ordered In0.25Al0.75P in P-43m by HSEsol => volume 21.3 Å³/atom
Ta5NbCN2 in Cm by r2SCAN meta-GGA => energy of formation -0.91 eV/atom
Ag1 Cl6 Cs2 I1 in I4/mmm by r2SCAN meta-GGA => electronic permittivity by r2SCAN 7.20
PtO2 in Pa-3 by r2SCAN+rVV10 => energy of formation -0.63 eV/atom; vs observed: PtO2 (phase not stated): formation enthalpy = -134 kJ/mol (298 K)
Bi1 Rb1 S4 Zr1 in P2/m by r2SCAN+rVV10 => volume 30.0 Å³/atom
Ga2 Ni5 Zn1 in Pmm2 by r2SCAN meta-GGA => shear modulus 55.2 GPa, Young's modulus 151 GPa
Cr1 K2 Se2 in Immm by DFT (PBE) => net moment 0.00 μB/atom
B2 Be1 Ni2 in P-3m1 by a learned potential, on a structure that the potential relaxed and DFT didn't => volume by a learned potential, on a structure that it relaxed and DFT didn't 8.65 Å³ per atom, formation energy by a learned potential, on a structure that it relaxed and DFT didn't 0.088 eV per atom, energy above rivals by a learned potential, on a structure that it relaxed and DFT didn't 376 meV per atom